DFT results

PET-OMat-S (machine-learned potential) gives Cr3Ru in Cmcm a bulk modulus of 223 GPa.

HSE06 predicts that Hf7AlC2N2 in Pmm2 (+3% biaxial strain in the (001) plane) has a density of states within about 0.4 eV of the Fermi level of 0.356 states/eV per atom.

HSE06 gives silver(I) perrhenate in No. 110 (remark: doubtful: it relaxed to a cell whose proportions differ from the given one's by over 8%) a computed band gap of 4.35 eV.

N12 predicts that LiCa2AgCl6 in R3 (at 2 GPa) has a median energy of the optical transitions of 9.198 eV.

HSE06 gives CaPdSn in No. 14 a formation energy of -0.84 eV/atom.

TPSS gives Al10N8AsP in No. 21 a density of states within about 0.4 eV of the Fermi level of 0.092 states/eV per atom.

HSE06+D3(BJ) gives C10H16N2O3Se4 in C2/c a volume of 11.1 Å³/atom.

r²SCAN predicts that AlIn2N2P in P3m1 has a volume of 16.6 Å³/atom.

BEEF-vdW predicts that KLuTe2 in No. 166 (remark: without LO-TO splitting) has a highest zone-center phonon frequency of 148 cm-1.

PBEsol predicts that FeNi2B in No. 62 has a density of states within about 0.4 eV of the Fermi level of 0.795 states/eV per atom, a spin polarisation near the Fermi level of -48.82 % and a largest spin moment on one atom of 2.278 μB.

PBEsol predicts that LaCoPb6 in P4/mmm has a density of states within about 0.2 eV of the Fermi level of 0.766 states/eV per atom, an elastic constant C11 of 64.91 GPa, an elastic constant C12 of 60.18 GPa, an elastic constant C13 of 39.66 GPa, an elastic constant C33 of 81.66 GPa and an elastic constant C44 of -1.29 GPa.

HSE06 gives nickel(III) phosphate in No. 109 a net magnetic moment of 0.17 μB/atom.

PBEsol predicts that Fe3Pd8 in No. 12 has a longitudinal speed of sound in a polycrystal of 5.167 km/s, a transverse speed of sound in a polycrystal of 2.562 km/s and an elastic Debye temperature of 355.8 K.

MACE-MPA-0 (machine-learned potential) predicts that CrFeIr2 in No. 47 has a bulk modulus of 255 GPa.

r²SCAN50 gives Lu2Si2Se7 in C2/m a computed smallest direct gap of 4.350 eV.

LDA predicts that Fe5GaGe2 in No. 139 has an elastic constant C13 of 184.5 GPa, an elastic constant C33 of 376.8 GPa, an elastic constant C44 of 144.3 GPa, a largest spin moment on one atom of 2.249 μB, a magnetocrystalline anisotropy (positive for an easy axis) of -0.007 meV/atom and a magnetocrystalline anisotropy per volume (positive for an easy axis) of -0.108 MJ/m³.